1. C2H10F10N2Np2 (110) in #15, terminated by half a plane of F, with F beneath: r2SCAN+rVV10 computed gap at face 0.66 eV
2. BiCu3S3 in P212121, Cr on Cu's site, site 4a at 0.06 0.17 0.6, in the growth that favours it most: r2SCAN with HSE06 band edges formation energy with Fermi level at valence band top (charge +2) 0.49 eV, formation energy with Fermi level at valence band top (charge +1) 0.81 eV, formation energy with Fermi level at valence band top (charge 0) 1.80 eV, formation energy with Fermi level at valence band top (charge -1) 3.25 eV
3. kawazulite (Bi2Te2Se), (0001) surface plane, Te-terminated, with Bi beneath, from the bulk band edges: r2SCAN+rVV10 electron affinity 4.65 eV
4. Fe2Mn0.25V0.75Al in Fm-3m, random alloy: DFT-r2SCAN (remark: HSE06's gap comes out narrower than the semilocal one, so one of them is wrong) formation energy -0.20 eV per atom
5. tantalum pentoxide in #8, Nb_Ta defect, at (0.48, 0, 0.45), Wyckoff 2a: DFT-HSE06 transition level above valence band (0/-1) 4.19 eV, transition level below conduction band (0/-1) 0.44 eV
6. ErRuSi (101) in #62, Er-terminated, with ErSi beneath: DFT-r2SCAN outer atoms move out from slab middle (Er) -0.08 Å
7. CoSbS3 in Pnma, Te on Sb's site, in the growth that favours it most: r2SCAN with HSE06 band edges (remark: further charges may be stable) formation energy with Fermi level at valence band top (charge +1) 0.24 eV, formation energy with Fermi level at valence band top (charge 0) 0.97 eV, formation energy with Fermi level at valence band top (charge -1) 1.65 eV
8. CrB-type vanadium monoboride, dilute Cu dopant: DFT-r2SCAN (remark: it replaces V; with a chemical potential of -1.21 eV for the replaced atom) heat of solution from its element 2.12 eV
9. Ca4GeN4 in #14, v_Ca defect, Wyckoff 4e, x = 0.35, y = 0.66, z = 0.23: r2SCAN with HSE06 band edges emission width at 300 K (electron capture at charge -1) 0.51 eV
10. Fe2AuAl3 (100) in #123, terminated by half a plane of Al, with Fe2Au beneath: DFT-r2SCAN surface energy 1.74 J/m²
11. CsCl-type PdIn (100), In-terminated, with Pd beneath: DFT-r2SCAN work function 4.36 eV
12. rock-salt barium selenide (210) in #225, BaSe-terminated, with BaSe beneath: r2SCAN+rVV10 outer atoms move out from slab middle (Ba) -0.11 Å, outer atoms move out from slab middle (Se) -0.05 Å